Calculated properties

Formula  Case  Theory  Remark  Result
OCH3-terminated α-cristobalite SiO2(101) (4.9 OCH3/nm²)  reaction OMe* + MoCl5 → Cl* + MoCl4(OMe), surface cell area 1.63 nm²  rev-vdW-DF2//r2SCAN+rVV10  not checked against measurements  reaction energy from the separated reactants to the adsorbed products -0.56 eV; net reaction energy with reactants and products at infinite separation 0.01 eV; reaction energy for desorption of the gaseous product 0.58 eV
amorphous HfO2 with 6.7×10¹⁴ OH/cm²  reaction O-H* + Hf(NMe2)4 → O-Hf(NMe2)3* + HNMe2 (Hf(NMe2)4 = tetrakis(dimethylamido)hafnium) at a full inhibitor layer of 1-octanethiol (bound by OctSH + OH* → C8H17S* + H2O; 4.2 per nm²), less one molecule per cell,, surface cell area 1.19 nm²  ωB97M-V//r2SCAN+rVV10  not checked against measurements; a surface atom is drawn up, over an unknown barrier; one patch of a glass that a learned potential made  reaction energy from the separated reactants to the adsorbed products 0.26 eV
clean (100) surface of TiN  reaction [C6H6N]* + Mo(MeCp)(CO)2(NO) → [C6H6N]Mo(MeCp)(CO)(NO)* + CO (Mo(MeCp)(CO)2(NO) = dicarbonyl(methylcyclopentadienyl)(nitrosyl)molybdenum) at a full inhibitor layer of aniline (bound by aniline → C6H6N* + ½ H2; 4.5 per nm²), less one molecule per cell,, surface cell area 1.78 nm²  rev-vdW-DF2//r2SCAN+rVV10  not checked against measurements  reaction energy from the separated reactants to the adsorbed products 1.11 eV; net reaction energy with reactants and products at infinite separation 1.24 eV
bare Ru(0001)  reaction Ru(EtCp)(dmpd) → C14H19Ru* + H* (by C-H scission; Ru(EtCp)(dmpd) = (2,4-dimethylpentadienyl)(ethylcyclopentadienyl)ruthenium) at a full inhibitor layer of ethanol (bound by EtOH → C2H5O* + ½ H2; 5.7 per nm²), 1.57 nm² cell  rev-vdW-DF2//r2SCAN+rVV10  not checked against measurements; the inhibitors move aside, over an unknown barrier  reaction energy from the separated reactants to the adsorbed products 0.94 eV